Computed values

(211) La16Si11Sb surface in P-4 by r2SCAN -> surface energy 0.96 J/m2
(110) zinc-blende ZnS surface in F-43m by r2SCAN+rVV10 -> surface energy 0.69 J/m2